Q: What does r2SCAN meta-GGA give for Co3Mn2Zn (P-3m1)?
A: The electronic density of states near the Fermi level (within about 0.4 eV) is 0.932 states/eV per atom, the degree of spin polarisation around E_F is 5.07 % and the maximum site-projected spin moment is 2.827 μB.